1. low-density amorphous structure of InGaZnO4 at 5.24 grams per cubic centimetre, O atom (bonded to 2 In and 2 Zn at 2.03 to 2.29 Å), defect-free quenched configuration #5: HSE06 on r2SCAN geometries (remark: such values missed their lab check; a learned potential made the glass) C_Q (e²qQ/h) of ¹⁷O -1.95 MHz